Simulation summary

When SnGeClF3 (space group P2_13) is calculated with hybrid DFT (HSE06), the calculated bandgap energy is 4.79 eV.
We ran hybrid DFT (HSE06) on NbInO3 (space group P4mm) and found that its calculated bandgap energy is 0.56 eV.
We ran DFT (r2SCAN) on CsCl-type CoSc and found that its calculated bandgap energy is 0.00 eV. Experiment gives it a band gap of 0 eV (CsCl type, a metal, no gap).
When WIn6O12 (space group R-3) is calculated with evGW0, the calculated bandgap energy is 3.89 eV.